Calculated properties

r²SCAN gives diffusion of O along the (11-21)[1-100] symmetric tilt GB in hcp Ru (remark: this method missed its lab check) an energy barrier for interstitial oxygen migration parallel to [1-100] of 0.97 eV and an energy barrier for interstitial oxygen migration parallel to [11-2-6] of 0.97 eV.